Simulation summary

According to DFT (PBEsol), MgO<sub>4</sub>Zn<sub>3</sub> in Cm has a shortest distance from Zn to its first shell of neighbours of 1.966 Å and a longest distance from Zn to its first shell of neighbours of 1.994 Å.